- ZrIrRhIn (space group I-4m2, tetragonal), copper at the iridium position (Cu_Ir), sublattice concentration 1/8: HSE06 DOS near E_F (about ±0.4 eV) 0.271 states/eV per atom
- LaRhPdP2 (space group P4/nmm, tetragonal): HSE06 calculated energy gap 0.00 eV
- (001)-oriented Sr2Pd surface (space group Pnma, orthorhombic), 19.3 Å slab: r²SCAN E_vac − E_F 2.52 eV
- (100)-oriented Zr3GeO surface (space group Cmcm, orthorhombic), 7.0 Å slab: LDA calculated energy gap 0.00 eV